First-principles data

When a chlorine atom occupying a selenium lattice site (Cl_{Se}) in As2Se3 (arsenic triselenide) (#12) (4i lattice site, nearest-neighbour shell of 3 As atoms, mean separation 2.62 Å) is calculated with hybrid DFT (HSE06), the r_min(Cl–As), charge state q = +1 is 2.36 Å, the displacement of Cl from the lattice site in charge state +1 is 0.18 Å, the r_min(Cl–As), charge state q = -1 is 2.32 Å and the displacement of Cl from the lattice site in charge state -1 is 0.54 Å.